Calculated properties

| Crystal | Symmetry | System | Functional | Result |
|---|---|---|---|---|
| ordered W0.5Mo0.5 | - | (001) thin film, t_film ≈ 9 Å, surface ∥ parent {110}_cubic | DFT-LDA | vacuum work function 5.18 eV |
| Ga2AlAs3 (11-20) | P3m1 | 8.1 Å slab | SevenNet-l3i5 (machine-learned potential) | E_surf 0.59 J m⁻² |